Crystal, Space group, Functional, net spin moment [Bohr magnetons per atom]
Rb4Pt2AsP, No. 38, r²SCAN+rVV10, 0.0
La4Cu3O4S4, No. 121, r²SCAN, 0.0
Ti6Mn5In, No. 71, r²SCAN, 0.6
Ba3Np2PuO9, No. 164, r²SCAN+U, 0.0
Na5RhO5, C2/m, r²SCAN, 0.0
MnPt5Si, P4/mmm, r²SCAN, 0.6
TaRu2Te6, No. 12, r²SCAN+rVV10, 0.0
SrCoRhGe2, No. 119, r²SCAN, 0.0